DFT results

CuBC4N4 (No. 215), biaxial ε∥ = -2.4%, (001) plane | G0W0+BSE | binding energy E_bind of the lowest momentum-direct exciton: 1.530 eV | lowest optically allowed excitonic transition energy: 3.697 eV | n_BSE(589 nm): 1.921
anatase HfO2 (I41/amd) | HSE06+BSE | binding energy E_bind of the lowest momentum-direct exciton: 0.568 eV | lowest optically allowed excitonic transition energy: 5.794 eV | n_BSE(589 nm): 2.073; vs lab value: HfO2 (phase not stated): refractive index = 1.95 (infrared)
SrScF5 (No. 2), in the unit cell of SrAuF5 | G0W0+BSE | binding energy E_bind of the lowest momentum-direct exciton: 2.206 eV | lowest optically allowed excitonic transition energy: 6.895 eV | n_BSE(589 nm): 1.421
SiO2 (No. 20), uniaxially strained by +4.5% along [001] | HSE06+BSE (remark: doubtful: the cell's symmetry or starting geometry may have kept it from a lower structure) | binding energy E_bind of the lowest momentum-direct exciton: 1.385 eV | n_BSE(589 nm): 1.534; vs lab value: unstrained SiO2 (amorphous, fused quartz): refractive index = 1.46 (visible); unstrained SiO2 (α-quartz, P3121): exciton binding energy = 0.6 eV (single crystal, approximate, absorption edge minus first exciton peak)